Ca4Mg3FeSi8O24 in P1 by r2SCAN+U → m_e* 14.00 m₀
Ti2Mn2Rh2GaAl in P-4m2 by r2SCAN → mean atomic volume 14.3 A^3/atom
SrCuSi in P-6m2 by r2SCAN → D(E_F) 0.50 per eV per atom
Na2AgPmBr6 in R3 by HSE06 (remark: 4f levels left out) → calculated direct band gap 4.59 eV
PdPt2Sn4 in R-3m by r2SCAN → occupation n_5p per Sn atom 2.5, tin 5p band centre (filled states only, Fermi level at zero) -3.73 eV
H3BO3 in P32 by r2SCAN+rVV10 → calculated energy gap 6.84 eV
Ti6FeIn2 in Amm2 by r2SCAN → occupation n_3d per Ti atom 2.9, titanium 3d band centre (filled states only, Fermi level at zero) -1.23 eV, occupation n_3d per Fe atom 6.9, iron 3d band centre (filled states only, Fermi level at zero) -2.11 eV, occupation n_5s per In atom 1.2, indium 5s band centre (filled states only, Fermi level at zero) -5.83 eV
4H-NbSe2 by r2SCAN+rVV10 → average atomic basin volume of niobium from Bader analysis 13.7 Å³, average atomic basin volume of selenium from Bader analysis 26.8 Å³
Sb3As in R-3m by r2SCAN+rVV10 → occupation n_4p per As atom 3.4, arsenic 4p band centre (filled states only, Fermi level at zero) -3.45 eV
Sr2Rh3PtSb4 in P-4m2 by r2SCAN → Sr 4d partial density of states at the Fermi level per eV per Sr atom 0.37, Rh 4d partial density of states at the Fermi level per eV per Rh atom 0.60, Pt 5d partial density of states at the Fermi level per eV per Pt atom 0.40, Sb 5s partial density of states at the Fermi level per eV per Sb atom 0.042, Sb 5p partial density of states at the Fermi level per eV per Sb atom 0.39
La8Rh5Ag in I-4 by r2SCAN → occupation n_4d per Ag atom 9.7, silver 4d band centre (filled states only, Fermi level at zero) -5.60 eV
Nb2CrMn5B2 in P4/mbm by r2SCAN → stiffness coefficient c11 303 GPa, stiffness coefficient c12 70.2 GPa, stiffness coefficient c13 75.4 GPa, stiffness coefficient c33 178 GPa, stiffness coefficient c44 138 GPa, stiffness coefficient c66 144 GPa
PbHgCdF6 in P-31c by r2SCAN → energy above the ground-state hull 65 meV per atom, atomization energy per atom 3.23 eV atom⁻¹, mass per unit volume 6.82 g/cc, formation enthalpy with spin-orbit coupling -2.110 eV atom⁻¹
Y2Ir4Ga3Sn in P-4m2 by r2SCAN → interband ε_2 at 0.5 eV 59, interband ε_2 at 0.75 eV 46, interband ε_2 at 1 eV 32, interband ε_2 at 1.25 eV 18, interband ε_2 at 1.5 eV 22, interband ε_2 at 2 eV 20
NaBaAgH4 in P3m1 by r2SCAN → m_h* (ab plane) 2.3 m₀, c-axis hole effective mass 0.69 m₀
Ni3Cr2V(PO4)6 in R3 by r2SCAN+U → average atomic basin volume of nickel from Bader analysis 8.3 Å³, average atomic basin volume of chromium from Bader analysis 8.5 Å³, average atomic basin volume of vanadium from Bader analysis 6.4 Å³, average atomic basin volume of phosphorus from Bader analysis 2.9 Å³, average atomic basin volume of oxygen from Bader analysis 14.4 Å³